First-principles data

According to r2SCAN, ordered K1.25Li0.75O [P-43m] (remark: doubtful: the cell and its end members may not have kept one structure) has an enthalpy of mixing ΔH_mix from the Fm-3m end members Li2O and K2O of 337.9 meV per atom.